Simulation summary

compound, method, binding of CO [kJ/mol], binding of CO2 [kJ/mol], density [g/cm³], largest sphere that passes [Å]
B-substituted siliceous ferrierite containing 4 Ge and charge-balanced by Ag, PBE-D3, 113, 46.9, 2.41, 3.2